First-principles data

Compound & Symmetry & Case & Theory & Result \\
\hline
1T-silicon ditelluride & #164 & +2% [112̄0] uniaxial strain & optB88-vdW & V/N 29.4 Å³ per atom \\
K₃SbTe₄ & #217 & - & PET-OMat-S (machine-learned potential) & G_VRH 5.25 GPa; VRH Young's modulus 13.15 GPa; C11 18.14 GPa; C12 4.16 GPa; C44 4.33 GPa; Voigt-Reuss-Hill Poisson ratio ν_VRH 0.252 \\